DFT results

## bare Ru(0001) slab, surface Ru atom (bonded to 9 Ru, and to S of the adsorbate; level with the adsorbate-free surface's top heavy atom; one of 2 alike) beside intact adsorbed SF4, surface concentration Γ = 0.99 nm⁻²
r²SCAN on r²SCAN+rVV10 geometries results
remark: at best metastable, as a reacted form is lower
Bader charge of Ru (ground state): 0.03 e
Bader charge of Ru (with the core hole, counting its charge): -0.27 e